r²SCAN gives Mg3Ca (I4/mmm) (on the lattice of Mg3Y) an electronic density of states near the Fermi level (within about 0.2 eV) of 0.575 states/eV per atom.
r²SCAN predicts that BaSrAu₂Ga₂Sn₄ (Amm2) (remark: doubtful) has an electronic density of states near the Fermi level (within about 0.2 eV) of 0.349 states/eV per atom.
r²SCAN predicts that Zr3Ta2AlC2 (P3m1) has an electronic density of states near the Fermi level (within about 0.2 eV) of 0.609 states/eV per atom.
PBEsol predicts that ScPt₂Ga₄ (R-3m) has an electronic density of states near the Fermi level (within about 0.2 eV) of 0.216 states/eV per atom, a Voigt–Reuss–Hill shear modulus of 42.92 GPa, a modulus of elasticity (Hill average) of 116.5 GPa, a C11 of 210.0 GPa, a C12 of 123.1 GPa and a C13 of 87.72 GPa.
AM05 gives Hf₅Cd (P4/mmm) (+2% strain along [100], no Poisson relaxation) an electronic density of states near the Fermi level (within about 0.2 eV) of 1.166 states/eV per atom, an elastic strain energy of 4.344 meV/atom and a σ (uniaxial, tension positive) of 3.273 GPa.
r²SCAN+rVV10 gives HfZrS₂Te₂ (P-3m1) an electronic density of states near the Fermi level (within about 0.2 eV) of 0.268 states/eV per atom.
PBEsol predicts that V₅Mo₃ (Cmmm) has an electronic density of states near the Fermi level (within about 0.2 eV) of 1.058 states/eV per atom, a Voigt–Reuss–Hill shear modulus of 67.16 GPa, a modulus of elasticity (Hill average) of 183.5 GPa, a Poisson's ratio (Voigt–Reuss–Hill average) of 0.366, a longitudinal wave speed c_L in a polycrystal of 6.239 km s⁻¹ and a transverse wave speed c_T in a polycrystalline solid of 2.868 km s⁻¹.
r²SCAN gives CoNi₃In₄ (Im-3m) an electronic density of states near the Fermi level (within about 0.2 eV) of 0.338 states/eV per atom, a spin polarization ratio near the Fermi energy of -5.63 % and a maximum atom-resolved spin moment of 1.539 μ_B.
r²SCAN+SOC gives CaMn₂As₂ (P-3m1) (+1% (0001) biaxial strain) (remark: not the ground state) an electronic density of states near the Fermi level (within about 0.2 eV) of 0.267 states/eV per atom, a maximum atom-resolved spin moment of 4.380 μ_B and a maximum magnitude of the site-projected orbital moment of 0.006 μ_B.
r²SCAN+SOC predicts that BaMg₂AgSi (I4mm) has an electronic density of states near the Fermi level (within about 0.2 eV) of 0.414 states/eV per atom.
r²SCAN+D3(BJ) predicts that LiO₈ (Cm) has an electronic density of states near the Fermi level (within about 0.2 eV) of 0.267 states/eV per atom.
PBEsol predicts that NiMoO₃ (R-3) (+1% (0001) biaxial strain) has an electronic density of states near the Fermi level (within about 0.2 eV) of 0.397 states/eV per atom, a spin polarization ratio near the Fermi energy of 26.37 %, a maximum atom-resolved spin moment of 1.089 μ_B, an elastic strain energy of 1.815 meV/atom and an average in-plane stress (tensile positive) of 2.833 GPa.
WC predicts that B₂NAs (Pmn2₁) has an electronic density of states near the Fermi level (within about 0.2 eV) of 0.038 states/eV per atom.
optB86b-vdW predicts that Zr₂NiIn (P4/mmm) (remark: doubtful) has an electronic density of states near the Fermi level (within about 0.2 eV) of 1.032 states/eV per atom.
LDA predicts that Mn₃Pb (Fm-3m) (remark: not the ground state) has an electronic density of states near the Fermi level (within about 0.2 eV) of 1.581 states/eV per atom, a mean Fermi velocity ⟨v_F⟩ of 1.992 10⁵ m/s, a spin polarization ratio near the Fermi energy of -50.40 % and a maximum atom-resolved spin moment of 3.238 μ_B.
HISS+SOC predicts that MgSc₃Ir₂ (P4/mmm) has an electronic density of states near the Fermi level (within about 0.2 eV) of 0.244 states/eV per atom.
HISS gives ZrHfGe2Sb2 (P4mm) an electronic density of states near the Fermi level (within about 0.2 eV) of 0.270 states/eV per atom.
HSE06 gives Ni₃Si (Pm-3m) (under uniaxial strain of +1% in the [110] direction) an electronic density of states near the Fermi level (within about 0.2 eV) of 0.335 states/eV per atom, a mean Fermi velocity ⟨v_F⟩ of 1.957 10⁵ m/s, an elastic strain energy of 0.904 meV/atom and a σ (uniaxial, tension positive) of 2.805 GPa.
BEEF-vdW predicts that InB4AsSb4 (R3m) has an electronic density of states near the Fermi level (within about 0.2 eV) of 0.237 states/eV per atom.
vdW-DF2 predicts that TaW₃Mo₃Al (R3) has an electronic density of states near the Fermi level (within about 0.2 eV) of 0.849 states/eV per atom.
PBEsol predicts that B19 VPt (Pmma) (under uniaxial strain of +4.5% in the [001] direction) has an electronic density of states near the Fermi level (within about 0.2 eV) of 1.033 states/eV per atom, a mean Fermi velocity ⟨v_F⟩ of 3.054 10⁵ m/s, an elastic strain energy of 27.61 meV/atom and a σ (uniaxial, tension positive) of 13.56 GPa.
PBEsol predicts that Mg₂NiAg (Fm-3m) (cell parameters taken from Mg₂PtAg) has an electronic density of states near the Fermi level (within about 0.2 eV) of 0.446 states/eV per atom, a mean Fermi velocity ⟨v_F⟩ of 7.742 10⁵ m/s and a maximum atom-resolved spin moment of 0.000 μ_B.
LDA predicts that CdNi₂Si₂ (I4/mmm) has an electronic density of states near the Fermi level (within about 0.2 eV) of 0.465 states/eV per atom.
optB86b-vdW predicts that ZnMoN₂ (P6₃mc) ((10-10) biaxial strain, ε_∥ = +3%, ε_⊥ = 0) has an electronic density of states near the Fermi level (within about 0.2 eV) of 0.055 states/eV per atom.